Calculated properties

HISS predicts that O vacancy near the amorphous ZrO2/amorphous Al2O3 interface (1.9 Å into the amorphous Al2O3 from interface 1, at a site bonded to 3 Al) (remark: one site in one model; a metastable level in HSE06; includes a wider rearrangement of the stack; not converged with the cell's size; the same calculation in HSE06 missed its lab check) has a thermodynamic transition level ε(+1/0) relative to the valence band maximum of amorphous ZrO2 of 3.60 eV.